Simulation summary

HCOOH* → HCOO* + H* on Mo(110) precovered with 7.1 CO/nm², surface cell area 1.12 nm² | harmonic transition-state theory on RPBE//rev-vdW-DF2 (remark: the layer rearranges into a higher form than its reference, and a lower one may exist) | log₁₀ of the forward rate constant kf (s⁻¹) at 200 °C: 10.2 | log₁₀ of the forward rate constant kf (s⁻¹) at 300 °C: 10.7 | log₁₀ of the forward rate constant kf (s⁻¹) at 400 °C: 11.1 | log₁₀(k_−1/s⁻¹), reverse step, per site with θ = 1 for each reacting adsorbate, T = 300 °C: 1.8
amorphous In-Ga-Zn oxide (In:Ga:Zn = 2:1:2), Zn atom (neighbours O at 1.92, 1.96, 2.04 and 2.04 Å; nearest metal Ga at 2.89 Å; 2.39 Å from the defect) at an O vacancy (charge +2; the missing O was bonded to 2 In, 1 Ga and 1 Zn; nearest metals Ga at 2.1 Å, Zn at 2.4 Å, In at 2.4 Å, In at 2.7 Å and Ga at 3.0 Å) | LAK ΔSCF on r2SCAN geometries (remark: not checked against measurements; a learned potential made the glass; includes a lasting rearrangement of the glass; without the cell's charged background, about 0.2 eV higher per unit of positive charge) | Zn 2p BE shift vs. mean Zn BE of the defect-free film: 0.32 eV
cobalt monosilicide in #198, B20 structure, [111] uniaxial tensile loading, lateral stresses relaxed to zero | r2SCAN | lateral strain ε_lat normal to the plane containing the load axis and [2-1-1] at 1% longitudinal tensile strain: -0.3 % | lateral strain ε_lat normal to the plane containing the load axis and [2-1-1] at 2.5% longitudinal tensile strain: -0.6 % | lateral strain ε_lat normal to the plane containing the load axis and [2-1-1] at 5% longitudinal tensile strain: -1.3 % | lateral strain ε_lat normal to the plane containing the load axis and [2-1-1] at 7.5% longitudinal tensile strain: -1.8 % | lateral strain ε_lat normal to the plane containing the load axis and [2-1-1] at 10% longitudinal tensile strain: -2.4 % | lateral strain ε_lat normal to the plane containing the load axis and [2-1-1] at 12.5% longitudinal tensile strain: -3.0 %
near-surface outward diffusion of atomic F in the Si-terminated ZrSi2(021) slab, axes c < a < b, the most weakly bound atom of an adsorbed layer of 4.9 F atoms/nm² (3 per cell), with the others left on the surface, from its most stable site up to 2.58 Å deep to that on the surface | rev-vdW-DF2 (remark: not checked against measurements; metastable, as a structure with another adatom moved lies lower; the saddle leads to a state with another adatom moved; not the effective barrier, as the route passes a lower minimum that would trap the atom) | energy of the saddle point relative to the starting site, without zero-point energy: 0.77 eV
gaseous VCpF, name: (cyclopentadienyl)fluorovanadium | ωB97M-V//ωB97X-D3(BJ) | energy change of the cation on relaxation from the neutral geometry: -0.20 eV
niobium trialuminide in #139, vacancy-assisted magnesium migration, substitutional on the Al site, paired with an Al vacancy, chemical potentials limited by the elemental phases or spontaneous vacancy formation, competing compounds neglected | PBEsol on r2SCAN geometries (remark: the same calculation in r2SCAN missed its lab check; diffusion in real samples may be far faster) | Nb-rich activation energy for diffusion via equilibrium vacancies: 2.74 eV | Al-rich activation energy for diffusion via equilibrium vacancies: 3.31 eV
Ni/Au(111) (single adatom, 3% biaxial tensile strain) | transition-state theory on RPBE with r2SCAN+rVV10's prefactor (remark: not checked against measurements; functionals disagree on its spin) | Γ_hop per path in the easiest direction at 25 °C: 5.4e+10 s⁻¹ | Γ_hop per path in the easiest direction at 100 °C: 1.3e+11 s⁻¹
a-InGaZnO (In:Ga:Zn = 1:3:6), O atom (neighbours Zn at 1.92 Å (which has 3 O), Zn at 1.96 Å (4 O), Zn at 2.03 Å (3 O), In at 2.35 Å (5 O); 2.66 Å from the defect) at an O vacancy (charge 0; the missing O was bonded to 1 Ga and 3 Zn; nearest metals Zn at 1.4 Å, Ga at 1.6 Å, Zn at 2.4 Å, Zn at 2.6 Å and Zn at 3.3 Å), 1 eV smearing, energy calibration from the experimental ZnO peak position | r2SCAN with half a core hole (remark: not checked against measurements; a learned potential made the glass; includes a lasting rearrangement of the glass) | O K-edge σ_abs at peak 1 of 3: 0.99 Mb | absolute height of the 2nd of 3 peaks in the oxygen K-edge absorption spectrum: 0.95 Mb | maximum cross-section of the 3rd of 3 peaks in the O K-edge absorption spectrum: 0.59 Mb
a-GaZnO (Ga:Zn = 2:1), Zn atom (neighbours O at 1.90, 2.00, 2.02 and 2.09 Å; nearest metal Zn at 2.80 Å; 4.15 Å from the defect) at an O vacancy holding two H (charge +1; as H2; the missing O was bonded to 2 Ga and 2 Zn; nearest metals Ga at 2.2 Å, Ga at 2.3 Å, Zn at 2.3 Å, Zn at 2.4 Å and Zn at 3.4 Å) | r2SCAN (remark: not checked against measurements; a learned potential made the glass; the isotropic part lacks core polarization; this form is never the stable one in HSE06) | Fermi contact term a_iso for ⁶⁷Zn: 11.5 MHz | principal ⁶⁷Zn HFCC (smallest in magnitude): 11.1 MHz | zinc-67 principal hyperfine parameter A of intermediate magnitude: 11.3 MHz | ⁶⁷Zn HFC tensor principal value of greatest magnitude: 12.2 MHz
initially bare rutile SnO2(110), after replacing 2.3 O per nm² by S, 1.29 nm² cell | rev-vdW-DF2//r2SCAN+rVV10 (remark: sensitive to the slab's thickness) | vacuum potential energy step change from the unmodified surface, relative to the deep-slab potential: 0.01 eV
bulk AlAs (F-43m) in which 1.56% of the aluminum sites are occupied by silicon (impurity density 3.4×10²⁰ cm⁻³), periodically doped with neutral impurities, r2SCAN cell parameters from before doping, excluding SOC | HSE06 on r2SCAN geometries (remark: not checked against measurements) | number of free electrons donated by each dopant atom: 1 | calculated host Eg without dopants: 2.086 eV
gaseous ZnEt(OMe), name: ethyl(methoxo)zinc | G0W0@ωB97X-D3(BJ)//ωB97X-D3(BJ) (remark: not checked against measurements) | electron binding energy of occupied level 8, numbered downward from the highest with degenerate levels taken together: 14.9 eV | electron binding energy of occupied level 9, numbered downward from the highest with degenerate levels taken together: 15.2 eV | electron binding energy of occupied level 10, numbered downward from the highest with degenerate levels taken together: 17.0 eV | electron binding energy of occupied level 11, numbered downward from the highest with degenerate levels taken together: 17.1 eV | electron binding energy of occupied level 12, numbered downward from the highest with degenerate levels taken together: 17.1 eV | electron binding energy of occupied level 13, numbered downward from the highest with degenerate levels taken together: 20.2 eV
t-phase HfO2 (space group P42/nmc) with 6.25 cation% La and 6.25 cation% P, unstressed, disorder represented by a single Hf28La2P2O64 quasirandom cell | PBEsol (remark: the same calculation in r2SCAN+rVV10 missed its lab check; the tetragonal cell is distorted, and is tetragonal only on average; the cell is held, and may deform if free; functionals disagree widely) | εr^S (static, mean): 76.3 | smallest principal static relative permittivity, strain-clamped: 25.6 | middle eigenvalue of the static dielectric tensor at fixed strain: 48.7 | greatest principal value of the static relative permittivity tensor at zero strain change: 154.6
orthorhombic Hf0.5Zr0.5O2 sandwiched between W(001) electrodes with 6.0 additional O atoms/nm², Zr atom (bonded to 6 O at 2.03 to 2.24 Å; 3.5 Å from the defect's centre; 3.2 Å into the orthorhombic Hf0.5Zr0.5O2 from the electrode's outer plane that the polarization points towards) at N on O's site (in the electrode's outer plane that the polarization points towards) in a stack | r2SCAN ΔSCF (remark: atoms' shifts narrowly missed their lab check; one small model of the interface; the stack has a lower, rebuilt form; includes a wider rearrangement of the stack; atoms move off their sites; a final state screened by an electron from the metal, up to 1 eV under the poorly screened one; the oxide's binding energies are probably too high) | Zr 3d binding energy relative to gas-phase ZrF4 (solid referenced to the Fermi level, gas to the vacuum level): -9.28 eV
initially adsorbate-free CoSi2(111) with an outermost Si-Co-Si trilayer, bearing 16.4 adsorbed O atoms per nm², reaction O(g) → O(surface), 1.10 nm² surface cell | r2SCAN+rVV10 (remark: not checked against measurements; a rebuilt layer, which a real surface needn't reach; the slab may be too thin) | average reaction energy from zero to this coverage: -7.09 eV
hafnon (hafnium(IV) silicate), pair made of yttrium at the hafnium position and hydrogen at an interstitial site, charge -1, spin 1/2, about C1 symmetry, nucleus: O with 1 Si at 1.63 Å, 1 Hf at 2.09 Å and 1 Y at 2.41 Å, 1.9 Å from the atom with the most spin | PBEsol on HSE06 geometries (remark: this charge is never the stable one) | ¹⁷O hyperfine coupling (Axx + Ayy + Azz)/3: -51.8 MHz | uniaxial hyperfine constant b of the oxygen-17 nucleus (A∥ = a + 2b): -23.2 MHz | ¹⁷O nuclear quadrupole coupling e²Qq/h: -2.84 MHz | net spin within the atom's Voronoi cell: 0.139 electrons
Ga2O3 in the amorphous phase, O atom (bonded to 3 Ga; 3.71 Å from the defect) at an O vacancy holding one H (charge +1; as H on metal; the missing O was bonded to 3 Ga; nearest metals Ga at 1.8 Å, Ga at 2.1 Å, Ga at 2.4 Å, Ga at 3.2 Å and Ga at 3.5 Å) | HSE06 on r2SCAN geometries (remark: such values missed their lab check; a learned potential made the glass) | ¹⁷O C_Q: 5.38 MHz
third transition state in the aqueous cleavage of the Ge-Ge bond of Ge(GeH3)(OH)2-GeH3 (a cluster model of germanium) by OH⁻, 4 further explicit waters, etchant at 1 mol/L, associative path; at this point: H transfer | B3LYP-D4/C-PCM | Ge–Ge_LG distance (LG: leaving group): 4.137 angstrom | magnitude of the unstable-mode frequency: 1401 1/cm
the reaction HCOOH* → HCOO* + H* on Ru(0001) precovered with 1.3 dmpd per nm², 1.59 nm² cell, dmpd: 2,4-dimethylpentadienyl | rev-vdW-DF2 (remark: this method missed its lab check on clean surfaces' barriers; the clean surface's cell may differ in width) | transition-state energy relative to that on the clean surface, both referenced to the gas phase: -0.11 eV
4H-SiC in P63mc, Mg on Si's site next to interstitial O, 4H polytype, charge +1, spin 1/2, on the quasi-cubic site of Si, about C1 symmetry, nucleus: Si with 4 C at 1.86 to 1.90 Å, 1.87 Å from the atom with the most spin | DD-PBE0 on HSE06 geometries (remark: the isotropic part lacks core polarization) | isotropic part of the ²⁹Si hyperfine tensor: 24.7 MHz | axial spin-dipolar term b of the ²⁹Si A-tensor (A∥ = a_iso + 2b): 0.48 MHz
an extra Mg atom in amorphous La2O3, charge +2, mean over cells' lowest sites | r2SCAN (remark: this method missed its lab check; a learned potential made the glass) | d_min(Mg–X), X = any neighbouring atom: 1.97 angstrom
gaseous Hf(NHMe)(NMe2)3, name: tris(dimethylamido)(methylamido)hafnium | ωB97X-D3(BJ) | minimum Hf–N distance between central atom and ligand: 2.041 angstrom | longest centre–ligand distance r_max(Hf–N): 2.056 angstrom | minimum N-Hf-N angle: 108 degrees | largest nitrogen–hafnium–nitrogen bond angle: 111 degrees
protolysis reaction HfCl4(g) + CH3CH(CH3)OH(g) → Hf(CH3CH(CH3)O)Cl3(g) + HCl(g) | CCSD(T)//ωB97X-D3(BJ) (remark: the same calculation in ωB97M-V missed its lab check on activation energies; its basis overbinds saddles with such heavy atoms, so the barrier is probably too low) | enthalpy of activation at 298 K (singlet pathway, from separated reactants): -12.1 kJ/mol
reaction Rh(C2H4)2(Cp)* → Rh(C2H4)(Cp)* + C2H4* on Rh(211) precovered with 11.2 H per nm², surface cell area 1.78 nm² | harmonic transition-state theory on optB88-vdW//rev-vdW-DF2 (remark: the same calculation in rev-vdW-DF2 missed its lab check on clean surfaces' barriers; may be too fast, as any rise to the separated fragments isn't counted; further bonds break past the saddle) | log10(reaction probability per collision from the gas) at 300 °C, site blocking by the layer ignored: 0.0
interstitial O near the interface of amorphous HfO2 on monolayer WSe2, 0.2 Å into the monolayer WSe2 from interface 1, bonded to 1 Hf + 1 Se at charge 0, bonded to 3 Hf at charge -2 | HSE06+D3(BJ) (remark: one site in one model; this method missed its lab check) | Fermi-contact term A_iso for W-183, atom of highest spin density, q = -1: 109.1 MHz
cleavage of the Si–Si bond in the Si cluster model SiF3-Si(OH)3 by aqueous HF2⁻, 3 extra explicit H2O, [etchant] = 1 M, associative pathway | ωB97M-V/C-PCM//B3LYP-D4 (remark: this method missed its lab check) | free energy of activation ΔG_act (25 °C, max. rise from reactants or any prior minimum): 48.8 kJ/mol | log10 of the reaction rate per bond in 1/s from the Eyring equation at 25 °C with 1 M etchant: 4.2
isolated Rh adatom on Cl-covered Si(111) (Cl bound 1:1 to the top-layer Si atoms) | HSE06//r2SCAN+rVV10 (remark: the same calculation in r2SCAN+rVV10 missed its lab check on barriers; the adatom is metastable, as it's lower once it enters or rearranges the surface; it may sink or react before it hops; it lies within the top layers, so is no ordinary adatom; the saddle lies beneath the surface; may depend on the cell and k-mesh) | adatom migration barrier for hopping in the most favorable direction: 0.191 eV
hydroxylated (101) face of α-cristobalite SiO2 with 4.9 OH nm⁻² present as single silanols, band of the rock of CH2 bonded to two C (the lower in wavenumber of 2 such; one mode per cell) at the reacting site after the step O-H* + Ir(MeCp)(chd) → O-Ir(chd)* + MeCpH (chd = 1,3-cyclohexadiene), cell area 1.6 nm² | r2SCAN+rVV10 (remark: such values missed their lab check in r2SCAN+rVV10; the product may have lower forms) | band position (harmonic approximation): 795 1/cm | harmonic wavenumber with deuterium substituted for hydrogen: 617 1/cm
neighbouring Co_W + O_Se defect pair in a free-standing 2H-WSe2 monolayer | HSE06 (remark: not checked against measurements) | pair binding energy for neutral defects (positive = bound): 0.44 eV
a-InGaO (In:Ga = 3:1), Ga atom (bonded to 6 O at 1.93 to 2.16 Å), quenched, defect-free, sample ID 8 | r2SCAN (remark: such values missed their lab check; a learned potential made the glass) | gallium-71 quadrupolar coupling C_Q: 20.0 MHz | asymmetry parameter of the nuclear quadrupole interaction: 0.23
bare monoclinic WO3(001), ordered monolayer of the phosphonic acid C7H9O3P (R-PO(OH)2 → RPO3H* + H*, R = benzyl, H* on a surface anion), 1.84 molecules per nm², 1 per cell | r2SCAN+rVV10 on rev-vdW-DF2 geometries (remark: not checked against measurements; protons moved, so the layer isn't quite the equation's product) | grafting energy per molecule from the vapour onto the ungrafted surface (favourable when negative): -2.41 eV
amorphous AlOF, ligand transfer F* + GeCl4 → Cl* + GeFCl3, which hands Cl to a top Al atom (originally bonded to 4 F and 2 O), 1.39 nm² cell | RPBE//r2SCAN+rVV10 (remark: r2SCAN+rVV10 missed its lab check on barriers; one site of one small amorphous model; the starting site has a lower form) | activation energy Ea, referenced to the adsorbed state: 1.42 eV | transition state energy with respect to the separated reactants: 1.81 eV | reverse activation energy from the adsorbed products: 1.28 eV | effective activation energy Ea,eff (largest uphill climb from any state to a later one, desorption included): 1.81 eV